Calculated properties

LiZn2BO4 [No. 121] was studied in r2SCAN, where its calculated bandgap equals 3.48 eV.

Within HSE06, RbZn4P3 [No. 123] is found to have a calculated bandgap of 0.99 eV.

TlLu5S8 [No. 12] was studied in HSE06, where its calculated bandgap equals 2.88 eV.

KTbO2 [No. 166] was studied in HSE06 (remark: 4f levels left out), where its calculated bandgap equals 5.49 eV.